Computed values

Crystal, System, Functional, Remark, Result
α-PbO2-type TiO2 supercell (12 formula units) containing 2 Al on the Ti sublattice and 1 oxygen vacancy, "one SQS supercell relaxed to zero stress, P1 symmetry", HSE06 on r2SCAN+rVV10 geometries, not checked against measurements; the α-PbO2-type cell's phonons weren't tested, computed bandgap 4.27 eV
aqueous [Ga(NH3)(OH)(H2O)4]²⁺, "octahedral, singlet", ωB97M-V/SMD//B3LYP-D4 with no outer waters, -, partial charge on Ga from IAO population analysis 1.36 e; intrinsic atomic orbital charge on the ammonia ligand 0.31 e; mean IAO partial charge on the H₂O ligands 0.22 e; IAO fragment charge of the hydroxido ligand -0.55 e; most positive H atomic charge (IAO) 0.448 e
amorphous SiO2 with 4.1 OH per nm², "reaction [C4H12NSi]* + Mo(cht)(CO)3 → [C4H12NSi]Mo(cht)(CO)2* + CO (Mo(cht)(CO)3 = tricarbonyl(cycloheptatriene)molybdenum) at a full inhibitor layer of bis(dimethylamino)dimethylsilane (bound by SiMe2(NMe2)2 + H* → SiC4H12N* + C2H7N; 2.1 per nm²), less one molecule per cell,, 1.45 nm² cell, gas at 10 Pa", transition-state theory on HSE06-D3(BJ)//r2SCAN+rVV10, "not checked against measurements; a lower path may exist; from a constrained structure, not a true saddle; one patch of a glass that a learned potential made; the constraint may raise the top; the reference layer relaxed to a lower form; the slab has a lower form; with estimated vibrations", log10 of the forward rate constant from the adsorbed state (s⁻¹) at 250 °C -6.9
the aqueous cleavage of the Hf-O bond of Hf(OH)3-OHf(OH)3 (a cluster model of HfO2) by OH⁻, "no further explicit waters, etchant at 1 mol/L, hydrolysis", ωB97M-V/SMD//B3LYP-D4, "this method missed its lab check; the change with temperature is unreliable; the metal has fewer neighbors than in many solids, so may react far more easily than its film; the metal may hold too few waters; with so few waters the separated reactants lie too high, so the etchant seems too reactive; ωB97M-V's barriers on metals are below measured ones; forms with a further bridge, which can be much lower, were left out", maximum Gibbs energy rise from the reactants or any minimum to a later transition state at 80 °C 101.8 kJ/mol; common logarithm of the transition-state theory (TST) rate per bond per second in 1 molar etchant at 80 °C -2.2
Si2H6 on the Ni/Si-terminated NiSi(010) surface (b < a < c setting), -, detailed balance with unit sticking on optB88-vdW//rev-vdW-DF2, the same calculation in rev-vdW-DF2 missed its lab check on binding energies, log10(k_des/s⁻¹) at 200 °C 7.5; log10(k_des/s⁻¹) at 300 °C 9.0; log10(k_des/s⁻¹) at 400 °C 10.1
the gas-phase dissociation SbCl2(NCO) → SbCl2 + NCO, -, B2GP-PLYP-D3(BJ)//ωB97X-D3(BJ), not checked against measurements, "bond strength (BDE, 0 K) 3.47 eV"
polar orthorhombic (space group No. 29) HfO2 co-substituted with Al (3.12% of cation sites) and Gd (3.12% of cation sites) plus compensating O-site vacancies (1.56% of O sites), "fully relaxed, one Hf30AlGdO63 special quasirandom structure (SQS), single-domain, x_1 along the long axis and x_3 along P, with P referenced to fluorite", r2SCAN+rVV10, not checked against measurements, stiffness coefficient C44 88 GPa; stiffness coefficient C55 83 GPa; stiffness coefficient C66 124 GPa
β-phase Si3N4 (0001) surface with areal densities of 6.0 NH2/nm² and 6.0 NH/nm², "band of the scissor of NH2 bonded to Si (7 modes per cell) at the reacting site before the step N-H* + MoF6 → N-MoF5* + HF, slab model with a cell area of 1.5 nm²", r2SCAN+rVV10, not checked against measurements, infrared intensity per cell for polarization perpendicular to the surface 220 km/mol
reaction Ru(dmbd)(CO)3* → Ru(CH3C(CH)C(CH2)CH3)(CO)3* + H* on Ru(0001) precovered with 7.5 H per nm², "1.59 nm² cell, dmbd: 2,3-dimethylbutadiene", RPBE//rev-vdW-DF2, a ligand is bound by another atom than usual; DFT didn't follow the whole path, reaction barrier measured from the adsorbed reactant 0.76 eV
"Zn-doped GaN (P63mc, 2.78% of Ga sites substituted, 1.2×10²¹ cm⁻³)", "regularly spaced neutral dopants, constrained to the pristine r2SCAN cell, no SO coupling", TASK on r2SCAN geometries, "the same calculation in HSE06 missed its lab check; the mass is rough, as the band is strongly mixed", hole conductivity effective mass 1.48 m_0; unscreened Drude plasma energy 1.07 eV
reaction between HF and Zn(OH)(OIn(OH)2(H2O))(H2O)2 in water yielding InF(OH)2(H2O) and Zn(OH)2(H2O)2, "undissociated solutes at 1 mol L⁻¹ in pure water, no explicit solvent molecules", ωB97M-V/SMD//B3LYP-D4, checked against only a few measurements; the continuum hydrates HF too weakly, free energy of reaction ΔG_r (T = 25 °C) 15.8 kJ/mol; electronic energy change of the reaction 47.6 kJ/mol
hexafluorobutadiene adsorbed on bare monoclinic ZrO2(-111), "coverage 0.75 per nm², reacted: split into C4F4 (on O and Zr) and 2 × F (on Zr), 2 C-F bonds opened", ωB97M-V//r2SCAN+rVV10, not checked against measurements; other products may be lower, "reaction energy for chemisorption from the gas, with reaction at the surface (negative = exothermic) -4.21 eV"